Computed values

## BN (space group F-43m), (111) surface, 18.8 Å slab, with a stepped cut in a cell of 5.11 × 5.11 Å at 60°, on one of the slab's two faces, for the N atom 0.27 Å below the outermost atom
DFT-r2SCAN results
remark: may depend on the slab's thickness; the slab has begun to turn into another phase
Bader charge: -2.30 e
shortest N-B interatomic distance: 1.528 Å

## MoP (space group P-6m2), (11-20) surface, WC-type structure, 16.2 Å slab, cut between atomic planes 1.62 Å apart, with Mo and P outermost on both sides, reconstructed in a cell of 3.18 × 11.21 Å, on one of the slab's two faces, for the P atom 1.91 Å below the outermost atom
DFT-r2SCAN results
remark: r2SCAN probably overstates the clean faces' magnetism; may depend on the slab's thickness
Bader charge: -0.79 e
shortest P-Mo interatomic distance: 2.407 Å

## Pt (space group Fm-3m, cubic), (311) facet, 15.4 Å slab, with a stepped cut in a cell of 2.79 × 9.24 Å, for the Pt atom 2.26 Å below the outermost atom
DFT-r2SCAN results
remark: a lower, probably false magnetic state was set aside
Bader charge: 0.07 e
d_min(Pt-Pt): 2.699 Å

## InSb (space group F-43m, cubic), (111) facet, 18.9 Å slab, with a stepped cut in a cell of 9.27 × 9.27 Å at 60°, on one of the slab's two faces, for the In atom 2.07 Å below the outermost atom
DFT-r2SCAN results
remark: may depend on the slab's thickness
Bader charge: 0.56 e
shortest In-Sb interatomic distance: 2.877 Å

## Al3Pd2 (space group P-3m1, trigonal), (10-10) facet, D513 structure, 18.2 Å slab, cut between atomic planes 1.22 Å apart, with Al outermost on one side and Pd and Al on the other, reconstructed in a cell of 5.16 × 8.43 Å, on the side cut with Pd and Al outermost, for the Al atom 0.99 Å below the outermost atom
DFT-r2SCAN results
Bader charge: 1.76 e
shortest Al-Pd interatomic distance: 2.514 Å